When Sb2RuFeO6 [C2/m] is calculated with PBE, the first-shell ⟨d⟩ at the Sb site is 2.015 angstrom.
When GaY2BSb4 [Pm] is calculated with PBEsol, the first-shell ⟨d⟩ at the Sb site is 2.434 angstrom.
When Au3Ag2In2Sb3 [C2/m] is calculated with PBEsol, the first-shell ⟨d⟩ at the Sb site is 3.253 angstrom.
When Ag2Sb8O21 [C2/m] is calculated with r2SCAN (remark: doubtful: the result may have an error that comes from the set-up or the analysis), the first-shell ⟨d⟩ at the Sb site is 2.064 angstrom.
We ran PBEsol on TaSbO [C2/m] and found that its first-shell ⟨d⟩ at the Sb site is 2.838 angstrom.
When AlBNSb [Cm] is calculated with r²SCAN+rVV10, the first-shell ⟨d⟩ at the Sb site is 2.237 angstrom.
When LaSb3O8 [Cm] is calculated with PBEsol, the first-shell ⟨d⟩ at the Sb site is 2.146 angstrom.
We ran PBE+D3(BJ) on Al3B5Sb8 [Pm] and found that its first-shell ⟨d⟩ at the Sb site is 2.294 angstrom.
We ran PBE+D3(BJ) on AlB5N5Sb [Cm] and found that its first-shell ⟨d⟩ at the Sb site is 2.272 angstrom.
We ran r²SCAN+D3(BJ) on AlB3Sb4 [C2/m] and found that its first-shell ⟨d⟩ at the Sb site is 2.288 angstrom.